- trigonal Ba2TiVS6 (barium titanium vanadium sulfide) [P-3m1]: DFT-PBE (remark: doubtful) density of states N(E) averaged over approximately EF ± 0.2 eV 0.336 states/eV per atom, spin polarization near the Fermi level 43.28 %
- NiCuAl3 [P-3m1], on the lattice of PtCuAl3: revPBE density of states N(E) averaged over approximately EF ± 0.2 eV 0.203 states/eV per atom